First-principles data

We ran r²SCAN with HSE06 band edges on a Ga self-interstitial in orthorhombic LaGaO₃ (Pnma, No. 62) (remark: further charges may be stable) and found that its transition level above valence band (+3/+1) is 3.47 eV and its transition level below conduction band (+3/+1) is 1.95 eV. When a random alloy of In0.938Mo0.062P (F-43m) is calculated with r²SCAN+rVV10, the mixing energy is 30.3 meV/atom, the interaction parameter is 1.033 eV per shared site, the density is 4.77 g/cm³ and the volume above Vegard's law is 0.3 %.